DFT results

Within r2SCAN meta-GGA, Li₄GaSbO₆ (space group C2, No. 5) is found to have a Sb–O nearest-neighbor distance of 1.98 Å, a Ga–O nearest-neighbor distance of 1.99 Å and a Li–O nearest-neighbor distance of 2.06 Å.
Ba4PtAu (space group P4/mmm) was studied in r2SCAN meta-GGA, where its Ba–Pt nearest-neighbor distance equals 3.33 Å and its Ba–Au nearest-neighbor distance equals 3.41 Å.
Within r2SCAN meta-GGA, BaSr₂RhO₅ (space group Immm, No. 71) is found to have a Rh–O nearest-neighbor distance of 1.91 Å, a Sr–O nearest-neighbor distance of 2.47 Å and a Ba–O nearest-neighbor distance of 2.90 Å.
Hf₂MnSi₂ (space group P4/mbm, No. 127) was studied in r2SCAN meta-GGA, where its shortest Si–Si bond length equals 2.38 Å, its Mn–Si nearest-neighbor distance equals 2.55 Å and its Hf–Si nearest-neighbor distance equals 2.65 Å.
Within r2SCAN meta-GGA, Li₂CrTi₂S₆ (space group C2/m, No. 12) is found to have a Cr–S nearest-neighbor distance of 2.42 Å, a Ti–S nearest-neighbor distance of 2.42 Å and a Li–S nearest-neighbor distance of 2.57 Å.
Zr2Ta3Rh (space group P63/mmc) was studied in r2SCAN meta-GGA, where its Ta–Rh nearest-neighbor distance equals 2.70 Å and its Zr–Ta nearest-neighbor distance equals 3.09 Å.
Within r²SCAN+rVV10, Sr4SiAs4 (space group P-43n) is found to have a Si–As nearest-neighbor distance of 2.37 Å, a Sr–As nearest-neighbor distance of 3.15 Å and a Sr–Si nearest-neighbor distance of 3.16 Å.
Within r2SCAN meta-GGA, ZrCu₃Zn₂ (space group P6₃/mmc, No. 194) is found to have a Cu–Zn nearest-neighbor distance of 2.48 Å and a Zr–Cu nearest-neighbor distance of 2.72 Å.
Within r2SCAN meta-GGA, NaHg2O2I (space group P6222) is found to have a Hg–O nearest-neighbor distance of 2.04 Å, a Na–O nearest-neighbor distance of 2.42 Å and a Hg–I nearest-neighbor distance of 3.35 Å.
Na₃CeRh₂S₆ (space group C2/m, No. 12) was studied in r2SCAN meta-GGA, where its Rh–S nearest-neighbor distance equals 2.44 Å, its Na–S nearest-neighbor distance equals 2.70 Å and its Ce–S nearest-neighbor distance equals 2.77 Å.
Within r²SCAN+rVV10, CsPCl₆ (space group R3̄m, No. 166) is found to have a P–Cl nearest-neighbor distance of 2.16 Å and a Cs–Cl nearest-neighbor distance of 3.73 Å.
Within r2SCAN meta-GGA, GdAuZn₂ (space group Cmcm, No. 63) is found to have a shortest Zn–Zn bond length of 2.55 Å, an Au–Zn nearest-neighbor distance of 2.71 Å and a Gd–Au nearest-neighbor distance of 2.97 Å.
Within r2SCAN meta-GGA, La₂Ni₅Al₅ (space group Pm, No. 6) is found to have a Ni–Al nearest-neighbor distance of 2.44 Å, a shortest Ni–Ni bond length of 2.52 Å and a La–Ni nearest-neighbor distance of 2.74 Å.
Within r2SCAN meta-GGA, Sr₂Pd₄GaAs₃ (space group P4̄m2, No. 115) is found to have a Pd–As nearest-neighbor distance of 2.52 Å, a Pd–Ga nearest-neighbor distance of 2.55 Å and a Sr–As nearest-neighbor distance of 3.32 Å.
Within r²SCAN+rVV10, La₄SeS₃ (space group Pm3̄m, No. 221) is found to have a La–S nearest-neighbor distance of 2.96 Å and a La–Se nearest-neighbor distance of 2.96 Å.
Within r²SCAN+rVV10, Cs₂LiInBi₂ (space group Ibam, No. 72) is found to have an In–Bi nearest-neighbor distance of 2.99 Å, a Li–Bi nearest-neighbor distance of 3.06 Å and a Cs–Bi nearest-neighbor distance of 3.85 Å.
Within r2SCAN meta-GGA, Ni₁₄AlP (space group P4/mmm, No. 123) is found to have a shortest Ni–Ni bond length of 2.44 Å, a Ni–P nearest-neighbor distance of 2.44 Å and a Ni–Al nearest-neighbor distance of 2.47 Å.
HgNpGeI₆ (space group P312, No. 149) was studied in r²SCAN+rVV10, where its Ge–I nearest-neighbor distance equals 2.99 Å, its Np–I nearest-neighbor distance equals 3.01 Å and its Hg–I nearest-neighbor distance equals 3.49 Å.
CuNi₂Ge₄O₁₂ (space group P1̄, No. 2) was studied in r²SCAN+U, where its Ge–O nearest-neighbor distance equals 1.74 Å, its Ni–O nearest-neighbor distance equals 1.89 Å and its Cu–O nearest-neighbor distance equals 1.90 Å.
Within r2SCAN meta-GGA, La₂Ir₃Al₉ (space group Cmcm, No. 63) is found to have an Ir–Al nearest-neighbor distance of 2.61 Å and a La–Al nearest-neighbor distance of 3.10 Å.
Rb₂UBrCl₆ (space group P1, No. 1) was studied in r²SCAN+U, where its U–Cl nearest-neighbor distance equals 2.51 Å and its Rb–Br nearest-neighbor distance equals 3.26 Å.
Ni₉Al₂Te (space group P4/mmm, No. 123) was studied in r2SCAN meta-GGA, where its Ni–Al nearest-neighbor distance equals 2.47 Å, its shortest Ni–Ni bond length equals 2.49 Å and its Ni–Te nearest-neighbor distance equals 2.54 Å.
CaAu₂Br₈ (space group I422, No. 97) was studied in r²SCAN+rVV10, where its Au–Br nearest-neighbor distance equals 2.46 Å and its Ca–Br nearest-neighbor distance equals 3.05 Å.
Within r2SCAN meta-GGA, Zr₉Mo₄Pd (space group P6₃/mmc, No. 194) is found to have a Zr–Pd nearest-neighbor distance of 2.70 Å, a shortest Mo–Mo bond length of 2.71 Å and a Zr–Mo nearest-neighbor distance of 2.89 Å.